- α-cristobalite SiO2(101) slab bearing 4.9 single silanols (≡Si-OH) per square nanometer of surface, band of the Y-O stretch of OH bonded to Y (one mode per cell) at the reacting site before the step Y-O-H* + HfCl4 → Y-O-HfCl3* + HCl (earlier: YCp3 binds at O-H and loses Cp as CpH, then H2O replaces the grafted group's Cp with OH, releasing CpH (twice)), slab model with a cell area of 1.6 nm²: DFT (PBEsol) (remark: not checked against measurements; one OH had gained or lost an atom beforehand, which the equation doesn't show; less sure, as it couples to atoms that were held; rough, from few k-points) in-plane IR intensity per cell (x + y) 91 km/mol